Computed values

Compound & System & Theory & Remark & Fermi contact term for ⁶⁹Ga [MHz] & Axial hyperfine coupling constant b of ⁶⁹Ga (with A∥ = a + 2b) [MHz] \\
\hline
wurtzite GaN & gallium–nitrogen divacancy (VGa–VN), charge -1, spin 1/2, about C1 symmetry, nucleus: Ga with 4 N at 1.92 to 1.96 Å, 1.92 Å from the atom with the most spin, the lower in isotropic coupling's size of 2 such & HSE06 & the isotropic part lacks core polarization & -101 & 0.93 \\